First-principles data

Task: estimate the r²SCAN+rVV10 result for the (010) orthorhombic Tl₃VSe₂S₂ surface (space group Fmm2).
Answer: specific surface energy 0.27 J m-2

Q: What does r²SCAN+rVV10 give for the (011) surface of P4O7 (space group P21/c)?
A: The specific surface energy is 0.15 J m-2.

Task: estimate the r2SCAN result for the (01-12) rhombohedral Fe₃Al₂ surface (space group R-3m).
Answer: specific surface energy 1.84 J m-2

Q: What does r2SCAN give for the (0001) hexagonal TbZnGe surface (space group P6₃/mmc)?
A: The specific surface energy is 1.54 J m-2.

Task: estimate the r2SCAN result for the (101) orthorhombic BaLaAlO₄ surface (space group P2₁2₁2₁).
Answer: specific surface energy 1.10 J m-2

Q: What does r2SCAN give for the (02-21) surface of Ca7Ta12SiO38 (space group R3)?
A: The specific surface energy is 0.84 J m-2.

Task: estimate the r2SCAN result for the (210) cubic Pr₃AlN surface (space group Pm-3m).
Answer: specific surface energy 1.20 J m-2

Q: What does r2SCAN give for the (101) surface of Ca2PN3 (space group Cmce)?
A: The specific surface energy is 1.07 J m-2.

Q: What does r2SCAN give for the (113) orthorhombic ZrTi₂S surface (space group Cmcm)?
A: The specific surface energy is 2.01 J m-2.

Task: estimate the r2SCAN result for the (001) monoclinic CsBC₂F₈ surface (space group P2₁/m).
Answer: specific surface energy 0.08 J m-2

Task: estimate the r2SCAN result for the (110) monoclinic Zn₈In₇Al₈SbO₃₂ surface (space group C2/m).
Answer: specific surface energy 1.28 J m-2

Q: What does r2SCAN give for the (110) barite-type BaMnO₄ surface?
A: The specific surface energy is 0.38 J m-2.

Q: What does r2SCAN give for the (0001) surface of 1T-MnSe2 (space group P-3m1)?
A: The specific surface energy is 0.05 J m-2.

Task: estimate the r²SCAN+rVV10 result for the (201) surface of Lu6Al2C (space group P4/mmm).
Answer: specific surface energy 1.55 J m-2

Q: What does r2SCAN give for the (100) orthorhombic HoNiGe₃ surface (space group Cmmm) (non-spin-polarized)?
A: The specific surface energy is 1.19 J m-2.

Q: What does r2SCAN give for the (011) surface of Cu12Sb3AsS16 (space group Amm2)?
A: The specific surface energy is 0.33 J m-2.

Task: estimate the r2SCAN result for the (10-13) surface of Ti2Mn4Al3 (space group P-3m1).
Answer: specific surface energy 1.74 J m-2

Q: What does r2SCAN give for the (120) orthorhombic BaNi₂Al₃ surface (space group Cmcm) (non-spin-polarized)?
A: The specific surface energy is 1.12 J m-2.

Q: What does r²SCAN+rVV10 give for the (01-11) rhombohedral K₄MgBr₆ surface (space group R-3c) (remark: perhaps lowered by a distortion)?
A: The specific surface energy is 0.31 J m-2.

Q: What does r2SCAN give for the (001) surface of Li2PdO3 (space group C2/m) (remark: may be polar)?
A: The specific surface energy is 2.39 J m-2.

Q: What does PBEsol give for the (10-12) surface of Ru7B3 (space group P63mc)?
A: The specific surface energy is 2.97 J m-2.

Task: estimate the r2SCAN result for the (110) orthorhombic BiNbO₄ surface (space group Cmc2₁).
Answer: specific surface energy 0.77 J m-2

Task: estimate the r2SCAN result for the (001) monoclinic Be₂Ge₂AsP₃ surface (space group C2).
Answer: specific surface energy 1.10 J m-2

Q: What does r²SCAN+rVV10 give for the (110) orthorhombic NbSi surface (space group Pnma)?
A: The specific surface energy is 1.93 J m-2.